First-principles data

According to harmonic transition-state theory on rev-vdW-DF2, Mo(CO)4* → Mo(CO)3* + CO* on Mo(321) (remark: this method missed its lab check on barriers) has a log10 of the forward rate coefficient in s⁻¹ at 200 °C of 6.9, a log10 of the forward rate coefficient in s⁻¹ at 300 °C of 7.8, a log10 of the forward rate coefficient in s⁻¹ at 400 °C of 8.5 and a base-10 logarithm of the per-site reverse rate constant in s⁻¹ at 300 °C and unit coverages of 3.2.
According to harmonic transition-state theory on rev-vdW-DF2, the dissociation of adsorbed Si3H8 into adsorbed SiH3SiH2 and SiH3 on the Si-terminated (112) surface of tetragonal MoSi2 (remark: this method missed its lab check on barriers) has a log10 of the forward rate coefficient in s⁻¹ at 200 °C of 6.6, a log10 of the forward rate coefficient in s⁻¹ at 300 °C of 7.5, a log10 of the forward rate coefficient in s⁻¹ at 400 °C of 8.2, a base-10 logarithm of the per-site reverse rate constant in s⁻¹ at 300 °C and unit coverages of -3.9 and a log10 of the reactive sticking coefficient at 300 °C of -4.5.
At the harmonic transition-state theory on rev-vdW-DF2 level, the reaction of Si3H8* with Cl* to form SiH3SiH2SiH2* and HCl* on Si-terminated C49-TiSi2(021) (cell with a < c < b) (remark: this method missed its lab check on barriers; an adsorbate has partly split) shows a log10 k_fwd (s⁻¹ per site, unit coverages) at 200 °C of -8.0, a log10 k_fwd (s⁻¹ per site, unit coverages) at 300 °C of -4.1 and a log10 k_fwd (s⁻¹ per site, unit coverages) at 400 °C of -1.3.
According to harmonic transition-state theory on RPBE//rev-vdW-DF2, the reaction acac* + HI* → Hacac* + I* on Rh(111) (Hacac: acetylacetone (enol), acac: acetylacetonate) (remark: no saddle, as the path falls straight to the products) has a log10 k_fwd (s⁻¹ per site, unit coverages) at 200 °C of 11.0, a log10 k_fwd (s⁻¹ per site, unit coverages) at 300 °C of 11.1, a log10 k_fwd (s⁻¹ per site, unit coverages) at 400 °C of 11.3 and a base-10 logarithm of the per-site reverse rate constant in s⁻¹ at 300 °C and unit coverages of -1.6.
According to harmonic transition-state theory on r2SCAN+rVV10//rev-vdW-DF2, the formation of MoI* and NH3* from Mo(NH3)I* on the Mo/N-terminated (001) facet of β-phase Mo2N (remark: the same calculation in rev-vdW-DF2 missed its lab check on barriers) has a log10 of the forward rate coefficient in s⁻¹ at 200 °C of 4.6, a log10 of the forward rate coefficient in s⁻¹ at 300 °C of 6.0 and a log10 of the forward rate coefficient in s⁻¹ at 400 °C of 7.0.
According to harmonic transition-state theory on rev-vdW-DF2, CH3* → CH2* + H* on N/Ti-terminated TiN(100) (remark: this method missed its lab check on barriers; a much lower path may exist) has a log10 of the forward rate coefficient in s⁻¹ at 200 °C of -9.0, a log10 of the forward rate coefficient in s⁻¹ at 300 °C of -5.3, a log10 of the forward rate coefficient in s⁻¹ at 400 °C of -2.8 and a base-10 logarithm of the per-site reverse rate constant in s⁻¹ at 300 °C and unit coverages of 8.1.
At the harmonic transition-state theory on r2SCAN+rVV10//rev-vdW-DF2 level, the reaction Ni(CH3C(O)CC(CH3)O)(acac)* → Ni(acac)* + CH3C(O)CC(CH3)O* on Al/Ni-terminated NiAl(110) (acac: acetylacetonate) (remark: the same calculation in rev-vdW-DF2 missed its lab check on barriers; no saddle was found on the path) shows a log10 of the forward rate coefficient in s⁻¹ at 200 °C of 10.4, a log10 of the forward rate coefficient in s⁻¹ at 300 °C of 11.0, a log10 of the forward rate coefficient in s⁻¹ at 400 °C of 11.4 and a base-10 logarithm of the per-site reverse rate constant in s⁻¹ at 300 °C and unit coverages of 11.0.
According to harmonic transition-state theory on r2SCAN+rVV10//rev-vdW-DF2, the elementary step CHCHCH* + * → C2H2* + CH* on Si-terminated CoSi2(111) (remark: the same calculation in rev-vdW-DF2 missed its lab check on barriers) has a log10 of the forward rate coefficient in s⁻¹ at 200 °C of -1.2, a log10 of the forward rate coefficient in s⁻¹ at 300 °C of 1.2, a log10 of the forward rate coefficient in s⁻¹ at 400 °C of 3.0 and a base-10 logarithm of the per-site reverse rate constant in s⁻¹ at 300 °C and unit coverages of 6.3.
At the harmonic transition-state theory on optB88-vdW//rev-vdW-DF2 level, Si(CH3)(OH)* → CH3* + SiOH* on W(110) (remark: the same calculation in rev-vdW-DF2 missed its lab check on barriers) shows a log10 of the forward rate coefficient in s⁻¹ at 200 °C of 6.5, a log10 of the forward rate coefficient in s⁻¹ at 300 °C of 7.6, a log10 of the forward rate coefficient in s⁻¹ at 400 °C of 8.4 and a base-10 logarithm of the per-site reverse rate constant in s⁻¹ at 300 °C and unit coverages of 3.1.
According to harmonic transition-state theory on optB88-vdW//rev-vdW-DF2, the COOH* → CO2* + H* step on the Al-terminated γ-TiAl(110) slab (remark: the same calculation in rev-vdW-DF2 missed its lab check on barriers) has a log10 of the forward rate coefficient in s⁻¹ at 200 °C of 8.2, a log10 of the forward rate coefficient in s⁻¹ at 300 °C of 9.0, a log10 of the forward rate coefficient in s⁻¹ at 400 °C of 9.6 and a base-10 logarithm of the per-site reverse rate constant in s⁻¹ at 300 °C and unit coverages of -1.4.
At the harmonic transition-state theory on optB88-vdW//rev-vdW-DF2 level, the reaction Ru(tmm)* → Ru(CH2C(CH)CH2)* + H* on Al-terminated RuAl(100) (tmm: trimethylenemethane) (remark: the same calculation in rev-vdW-DF2 missed its lab check on barriers; the barrier may be too low, as DFT didn't follow the whole path) shows a log10 of the forward rate coefficient in s⁻¹ at 200 °C of -4.5, a log10 of the forward rate coefficient in s⁻¹ at 300 °C of -1.5, a log10 of the forward rate coefficient in s⁻¹ at 400 °C of 0.6 and a base-10 logarithm of the per-site reverse rate constant in s⁻¹ at 300 °C and unit coverages of 2.8.
According to harmonic transition-state theory on rev-vdW-DF2, the reaction CH3OH* → CH2OH* + H* on Al/Ir-terminated IrAl(110) (remark: this method missed its lab check on barriers) has a log10 of the forward rate coefficient in s⁻¹ at 200 °C of 4.4, a log10 of the forward rate coefficient in s⁻¹ at 300 °C of 5.7, a log10 of the forward rate coefficient in s⁻¹ at 400 °C of 6.6, a base-10 logarithm of the per-site reverse rate constant in s⁻¹ at 300 °C and unit coverages of 2.6 and a log10 of the reactive sticking coefficient at 300 °C of -4.1.
According to harmonic transition-state theory on optB88-vdW//rev-vdW-DF2, decomposition of surface-bound Ru(CH3C(CH2)C(CH2)CH2) to adsorbed Ru and adsorbed CH3C(CH2)C(CH2)CH2 on ruthenium (10-15) (remark: the same calculation in rev-vdW-DF2 missed its lab check on barriers; the saddle has no imaginary mode on a rigid slab; the barrier may be far too high, as the path may not begin at the reactant's lowest pose) has a log10 of the forward rate coefficient in s⁻¹ at 200 °C of 4.8, a log10 of the forward rate coefficient in s⁻¹ at 300 °C of 6.3, a log10 of the forward rate coefficient in s⁻¹ at 400 °C of 7.4 and a base-10 logarithm of the per-site reverse rate constant in s⁻¹ at 300 °C and unit coverages of 7.9.
At the harmonic transition-state theory on r2SCAN+rVV10//rev-vdW-DF2 level, the reaction CH2OH* → CH2* + OH* on Si-terminated Mo3Si(110) (remark: the same calculation in rev-vdW-DF2 missed its lab check on barriers) shows a log10 of the forward rate coefficient in s⁻¹ at 200 °C of 7.6, a log10 of the forward rate coefficient in s⁻¹ at 300 °C of 8.6, a log10 of the forward rate coefficient in s⁻¹ at 400 °C of 9.2 and a base-10 logarithm of the per-site reverse rate constant in s⁻¹ at 300 °C and unit coverages of 0.4.
According to harmonic transition-state theory on optB88-vdW//rev-vdW-DF2, the reaction Cu(acac)2* → Cu(acac)* + acac* on Al-terminated θ-CuAl2(001) precovered with 5.5 C2H5 per nm² (1.83 nm² cell, acac: acetylacetonate) (remark: the same calculation in rev-vdW-DF2 missed its lab check on clean surfaces' barriers; the surface itself rearranges; it may split as it lands; the layer rearranges into a higher form than its reference, and a lower one may exist; getting through the layer probably has a higher barrier; may be too fast, as any rise to the separated fragments isn't counted) has a log10 of the forward rate coefficient in s⁻¹ at 200 °C of 10.0, a log10 of the forward rate coefficient in s⁻¹ at 300 °C of 9.9 and a log10 of the forward rate coefficient in s⁻¹ at 400 °C of 9.8.
At the harmonic transition-state theory on RPBE//rev-vdW-DF2 level, CH3CC* → CH3C* + C* on Ir(111) (remark: the saddle has no imaginary mode on a rigid slab; the barrier may be too low, as DFT didn't follow the whole path) shows a log10 of the forward rate coefficient in s⁻¹ at 200 °C of 5.1, a log10 of the forward rate coefficient in s⁻¹ at 300 °C of 6.4, a log10 of the forward rate coefficient in s⁻¹ at 400 °C of 7.4 and a base-10 logarithm of the per-site reverse rate constant in s⁻¹ at 300 °C and unit coverages of 0.8.